Computed values

## uranium nickel phosphide UNi2P2 (P4/nmm, tetragonal)
MACE-MPA-0 (machine-learned potential) results
bulk modulus: 147 GPa

## trichloromethane (P63, hexagonal), pressure: 8 GPa
r²SCAN+D3(BJ) results
electron effective mass: 0.98 m_e

## FNbO3Tl2 (I4mm, tetragonal), ε_[100] = -0.5%, uniaxial
PET-OMat-S (machine-learned potential) results
energy relative to the unstrained cell: 0.186 meV/atom
uniaxial stress, positive in tension: -0.653 GPa

## strontium platinum silicide Sr2Pt4Si3 (I-4m2, tetragonal), -1% equibiaxial strain in (100)
GGA-PBEsol results
density of states within about 0.2 eV of the Fermi level: 0.581 states/eV per atom
energy relative to the unstrained cell: 2.039 meV/atom
mean in-plane stress, positive in tension: -1.678 GPa